Calculated properties

- the reaction Ru(tmm)(CO)3* + O* → Ru(tmm)(CO)2* + CO2* on Ru(10-11), tmm: trimethylenemethane: RPBE//rev-vdW-DF2 (remark: only an estimate, as no saddle converged) barrier height from the separately adsorbed reactants 1.88 eV
- IrH(PF3)4(a) + H(a) → Ir(PF3)4(a) + H2(a) step at the silicon-terminated (011) plane of IrSi (indexed with b < a < c): RPBE//rev-vdW-DF2 barrier height from the separately adsorbed reactants 0.95 eV